Calculated properties

According to r2SCAN, ordered TiSi0.5Ge0.5O4 [I-4m2] (on the lattice of Sn2SiGeO8) has an average ε∞ of 5.798, a n∞ (orientational average) of 2.408 and an extraordinary minus ordinary refractive index of 0.016.
According to HISS, ordered CaS0.75Se0.25 [P4/mmm] (at 0.5 GPa) has a calculated energy gap of 3.69 eV.
At the r2SCAN+rVV10 level, Hf2SnS2Se4 [P3m1] (-1.5% biaxial strain in the (0001) plane) shows a calculated energy gap of 0.50 eV.
At the PET-OMAD-S (machine-learned potential) level, ordered In0.6Ga0.2Al0.2Sb [R3m] (+1.5% shear strain between [0001] and [1-100]) (remark: without LO-TO splitting) shows a top zone-centre optical mode of 309 cm⁻¹.
According to SG4, La2AuCu [Pm] has a near-Fermi-level density of states (DOS, window half-width ≈ 0.2 eV) of 0.893 states/eV per atom and an average Fermi velocity of 2.810 10⁵ m/s.
According to r2SCAN, LaPd3Si [P4mm] has a near-Fermi-level density of states (DOS, window half-width ≈ 0.2 eV) of 0.560 states/eV per atom, a direction-averaged Drude plasma frequency of 4.188 eV, a Drude plasma frequency for light polarized in the basal plane of 3.860 eV, an unscreened plasma frequency along c of 4.777 eV, a bulk resistivity × MFP, directional mean of 14.92 10⁻¹⁶ Ω m² and a (ρλ)_ab of 16.86 10⁻¹⁶ Ω m².
At the PET-OMat-S (machine-learned potential) level, InGaBP3 [Cm] shows a volume per atom of 18.9 Å³ per atom.
At the PET-OMat-S (machine-learned potential) level, Ru2GeGa [P4/mmm] shows a C44 of 41.86 GPa, a Poisson's ratio from the Hill-averaged bulk and shear moduli of 0.353, a longitudinal sound speed in the polycrystalline material of 5.271 km/s, a vt (polycrystal) of 2.513 km/s and a ΘD (elastic) of 349.8 K.
At the r2SCAN level, Ti6IrBi [Pm-3] shows a near-Fermi-level density of states (DOS, window half-width ≈ 0.2 eV) of 0.976 states/eV per atom.
At the r2SCAN level, Ba3GaO4F [I4/mcm] shows a direction-averaged hole mass mh (harmonic mean) of 2.733 m0.
According to PET-MAD-S 1.6 (machine-learned potential), In6GaP7 [R3m] has an E_form of -0.38 eV atom⁻¹.
At the WC level, PdPtNi2GeSi [P4mm] shows a calculated energy gap of 0.00 eV.
At the PBEsol level, Sc3SnO [Pm-3m] shows a volume per atom of 17.0 Å³ per atom.
At the LDA level, Ga2AlNP2 [I-4m2] shows a calculated energy gap of 0.62 eV.
According to HSE12s, CuCrSe2 [R3m] has a calculated energy gap of 0.74 eV.
Experimentally, unstrained InN (wurtzite, P63mc) has a band gap of 0.69 eV (298 K). At the HSE06 level, wurtzite InN [P63mc] (-1.6% uniaxial strain along [11-20]) shows a calculated smallest valence-to-conduction band gap at the same k-point of 0.692 eV, a strain-induced change in total energy of 1.726 meV atom⁻¹ and an applied uniaxial stress (σ > 0 for tension) of -2.833 GPa.
At the WC level, ordered Ga2Se1.5S0.5Te [Cm] (remark: doubtful: it includes the strain energy of another functional's geometry) shows an E_form of -0.49 eV atom⁻¹.
At the r2SCAN level, Co3N [P6_322] (-2.25% biaxial strain in the (11-20) plane) (remark: doubtful) shows a strain-induced change in total energy of 11.52 meV atom⁻¹ and a mean biaxial stress (tension positive) of -8.727 GPa.
According to PET-OMAD-S (machine-learned potential), GaAl2As2Sb [Imm2] (+2.4% biaxial strain in the (010) plane) has a strain-induced change in total energy of 10.92 meV atom⁻¹ and a mean biaxial stress (tension positive) of 2.855 GPa.
At the PBEsol level, Li2SiTe3 [Cc] shows a vt (polycrystal) of 1.335 km/s and a ΘD (elastic) of 146.1 K.
At the PBEsol level, YTiZr [P3m1] (on the lattice of YScZr) shows a calculated energy gap of 0.00 eV.
According to vdW-DF-cx, LaHBrI [R3m] has a calculated energy gap of 3.08 eV.
According to PBEsol, CsKPF6 [P3m1] has a calculated energy gap of 0.00 eV.
At the PBEsol level, HfCuSn [P6_3mc] shows an E_form of -0.33 eV atom⁻¹.
At the r2SCAN level, MnAlPb [I4mm] (remark: doubtful: it relaxed to a cell whose proportions differ from the given one's by over 8%) shows a net spin moment of 1.26 μB per atom.
At the r2SCAN+D3(BJ)+SOC level, WPtCu [P4/nmm] (+2% biaxial strain in the (110) plane, other dimensions held) shows a near-Fermi-level density of states (DOS, window half-width ≈ 0.2 eV) of 0.434 states/eV per atom, a strain-induced change in total energy of 17.31 meV atom⁻¹ and a mean biaxial stress (tension positive) of 9.382 GPa.
At the r2SCAN level, RuB2-type OsB2 (at 1.5 GPa) shows a longest B bond length in the first coordination shell of 1.898 Å and a dilatation ΔV/V of -0.463 %.
At the PET-OMAD-S (machine-learned potential) level, Ga3BNAs3 [Amm2] shows a min. optical phonon freq. at Γ (imag. as negative) of 78.63 cm⁻¹.
According to TASK, ordered Mg0.25Cd0.25Zn0.5Te [Amm2] has a calculated energy gap of 2.48 eV.
At the PBEsol level, Cs4Br3I [Cmmm] shows a ΘD (elastic) of 107.3 K.
According to r2SCAN, CaLa2TiO6 [R3] (on the lattice of CaLa2HfO6) has a total (electronic + ionic) dielectric constant of 30.6.
At the r2SCAN level, ordered Mg0.5Hg0.5I [P6_3/mmc] shows a calculated smallest valence-to-conduction band gap at the same k-point of 3.399 eV.